DFT results

When TaAsPCl13 [Cmc21] is calculated with r2SCAN+rVV10, the Ta-site V_zz is -2.05 ×10²¹ V/m², the EFG asymmetry parameter η at the Ta site is 0.28, the magnitude of C_Q(Ta) is 157 MHz, the highest NQR transition frequency for Ta is 33.4 MHz, the As-site V_zz is -17.5 ×10²¹ V/m² and the EFG asymmetry parameter η at the As site is 0.14. When MgTa₂Co₃Sb₃ [Cc] is calculated with DFT (r2SCAN), the m_e* is 1.50 m0. We ran DFT (r2SCAN) on Ba₄BiSn₃O₁₂ [Im3̄m] and found that its heat of formation is -2.3 eV per atom. When Y₃RhIn₃Ge₂ [P6̄2m] is calculated with DFT (r2SCAN), the average partial charge on yttrium by Bader partitioning is 1.61 e, the average partial charge on rhodium by Bader partitioning is -1.40 e, the average partial charge on indium by Bader partitioning is -0.08 e and the average partial charge on germanium by Bader partitioning is -1.60 e. When KZn₄P₃ [R3̄m] is calculated with DFT (r2SCAN), the elastic stiffness C11 is 136 GPa, the elastic stiffness C12 is 42.3 GPa, the elastic stiffness C13 is 23.0 GPa, the elastic stiffness C33 is 81.6 GPa, the elastic stiffness C44 is 26.9 GPa and the elastic stiffness C14 is 6.0 GPa. When Cu₃MgCo₄O₁₂ [Im3̄] is calculated with r2SCAN+U, the magnitude of C_Q(Mg) is 0.295 MHz, the highest NQR transition frequency for Mg is 0.088 MHz, the Co-site V_zz is -1.03 ×10²¹ V/m², the EFG asymmetry parameter η at the Co site is 0.50, the magnitude of C_Q(Co) is 10.5 MHz and the highest NQR transition frequency for Co is 2.19 MHz. When Ce2AsON [P3m1] is calculated with r2SCAN shifted to the HSE06 gap, the static index of refraction (electronic only) is 3.78, the ε_∞ is 14.3, the optical constant n at 589 nm is 3.72, the birefringence in the long-wavelength limit is 0.271, the birefringence value (Δn) at λ = 589 nm is 0.138 and the energy at which direct absorption first reaches 1 per micrometre is 1.15 eV. We ran hybrid DFT (HSE06) on Cd₇P₁₀ [Fdd2] and found that its calculated band gap is 1.8 eV. We ran r2SCAN+U+rVV10 on KMoCl₆ [C2/c] and found that its m_h* (∥ b) is 9.3 m0, its valence-band hole effective mass at an angle of 2° to a is 10 m0 and its hole eff. mass (2° from ab-plane normal) is 29 m0. We ran hybrid DFT (HSE06) on C9H14N4O [P-1] and found that its calculated smallest direct gap is 5.06 eV and its calculated E_gap with SO coupling is 5.04 eV. We ran DFT (r2SCAN) on Sr₂Ir₂GaSi [P4mm] and found that its ħω_p (intraband, unscreened) is 3.19 eV, its lowest principal unscreened plasma frequency is 3.13 eV, its energy of the lowest plasmon mode is 0.67 eV, its transparency bandwidth above the plasmon resonance is 0.00 eV, its quasi-static Q_LSPR (−ε_1/ε_2) at 633 nm is 0.04 and its opaque-surface solar absorptance α_sol is 51 %. We ran DFT (r2SCAN) on LuUCu₄Si₄ [P4/mmm] and found that its per-atom electron population of the occupied U(5f) states is 2.9, its normalized first moment of the occupied U 5f projected density of states about E_F is -0.61 eV, its per-atom electron population of the occupied Cu(3d) states is 9.7, its normalized first moment of the occupied Cu 3d projected density of states about E_F is -3.99 eV, its per-atom electron population of the occupied Si(3p) states is 3.1 and its normalized first moment of the occupied Si 3p projected density of states about E_F is -3.80 eV. When Ce₂EuSi₂S₈ [Cc] is calculated with hybrid DFT (HSE06), the calculated smallest direct gap is 2.40 eV. We ran DFT (r2SCAN) on Cs2SnGe3O9 [P63/m] and found that its Ge-site V_zz is 8.87 ×10²¹ V/m², its EFG asymmetry parameter η at the Ge site is 0.79, its magnitude of C_Q(Ge) is 42.0 MHz and its highest NQR transition frequency for Ge is 6.64 MHz. We ran r2SCAN+rVV10 on CsYCoS₃ [Cmcm] and found that its E(VB) − E(VB−1) in the spin channel of the valence-band maximum is 0.10 eV. When Sr₂MgPd₂Al [Ibam] is calculated with DFT (r2SCAN), the average volume per atom is 25 Å^3/atom.